compound & symmetry & method & calculated E_gap [eV] & measured \\
\hline
Cs3CrSe2S2 & Fmm2 & HSE & 0.97 & - \\
triclinic Co2As2O5 & P-1 & HSE & 3.85 & - \\
orthorhombic La4AcN5 & Immm & HSE & 0.62 & - \\
triclinic C4H10NO5P & P-1 & r2SCAN+rVV10 & 6.55 & - \\
monoclinic K5Np2F12 & C2/m & HSE & 0.32 & - \\
La2HCl3 & C2/m & r2SCAN+rVV10 & 0.40 & - \\
monoclinic Rb3Fe2Cl8 & C2/m & HSE & 0.05 & - \\
LiAgP2S6 & C2/c & HSE & 2.70 & - \\
tetragonal Ag6MgS4 & P4_2/nmc & HSE & 1.56 & - \\
RbScCr2O8 & Pnma & HSE & 4.00 & - \\
tetragonal SrCu9Ge4 & I4/mcm & r²SCAN & 0.00 & - \\
triclinic RhBi2 & P-1 & r2SCAN+rVV10 & 0.00 & RhBi2 (phase not stated): band gap 0 eV (a metal, no gap) \\